formula & space group & case & method & result \\
\hline
HgMnSSe & R3m & - & LDA & density of states within about 0.2 eV of the Fermi energy 0.543 states/eV per atom; mean Fermi velocity ⟨v$_F$⟩ 2.745 10⁵ m/s; spin polarisation of the electronic states near the Fermi level -21.07 %; maximum site-projected spin moment 2.407 μ_B \\
ordered In$_{0.6}$Al$_{0.4}$P & R3m & -1.2% biaxial strain in the (0001) plane & PBE & volume 23.7 Å3/atom \\
ordered SnSe$_{0.5}$Te$_{0.5}$ & R$\bar{3}$m & on the lattice of Pb2SeTe & PET-OMat-S (machine-learned potential) & bulk modulus 31 GPa \\
AlB2-type yttrium diboride & - & - & r2SCAN & bulk modulus 168 GPa \\